We ran GGA-PBE on L12 ZrPt3 in Pm-3m, #221 and found that its K_0 is 223 GPa.
We ran r²SCAN on Eu2Pt2Cd in Immm and found that its K_0 is 79 GPa.